DFT results

formula & symmetry & method & result \\
\hline
Fe3Ni3Sb4 & P-1 & r²SCAN+rVV10 & volume 15.6 A^3/atom \\
CeYPaO6 & No. 44 & r2SCAN & G 85 GPa; Young's modulus E 225 GPa \\